Simulation summary

rubidium uranium neptunium sulfide (Rb2U2NpS6) (No. 12) by r²SCAN+rVV10 → theoretical width of the forbidden gap in the insulating spin sub-band 3.55 eV
Mg8Ga3Sn2 intermetallic (No. 65) by r2SCAN → volume per atom 23.0 Å^3/atom
Pt5Ag3 intermetallic (No. 12) by r2SCAN → lightness (L*) 85, a* 1, CIELAB b* 5, chroma C* 5
Y4Ti3SnO14 (R-3m) by r2SCAN → stiffness coefficient c11 352 GPa, stiffness coefficient c12 128 GPa, stiffness coefficient c13 133 GPa, stiffness coefficient c33 297 GPa, stiffness coefficient c44 114 GPa, stiffness coefficient c14 -2.9 GPa
cobalt antimonide (Co2Sb3) (No. 167) by r2SCAN → abs(C_Q) for Sb 339 MHz, maximum antimony nuclear quadrupole resonance (NQR) frequency 101 MHz
Rb2IF7 (No. 15) by r2SCAN → valence-band separation E_v1 − E_v2 0.00 eV
MgNiIn2 intermetallic (No. 63) by r2SCAN → abs(C_Q) for Ni 3.14 MHz, maximum nickel nuclear quadrupole resonance (NQR) frequency 1.63 MHz, main component V_zz of the EFG tensor at In 6.46 ×10²¹ V/m², In quadrupolar asymmetry parameter η_Q 0.50, abs(C_Q) for In 121 MHz, maximum indium nuclear quadrupole resonance (NQR) frequency 19.7 MHz
Na3NpO4(OH)2·6H2O (No. 15) by r²SCAN+rVV10 → Np 6d electron count per atom (filled states) 1.8, barycentre of the filled part of the Np 6d band referenced to the valence band edge E_v -2.97 eV, Np 5f electron count per atom (filled states) 3.6, barycentre of the filled part of the Np 5f band referenced to the valence band edge E_v -1.59 eV, O 2p electron count per atom (filled states) 4.9, barycentre of the filled part of the O 2p band referenced to the valence band edge E_v -2.70 eV